DFT results

With r²SCAN, we obtain for PtY2Se (R-3m) a ρλ product along the least favorable axis of 18.0 ×10⁻¹⁶ Ω m².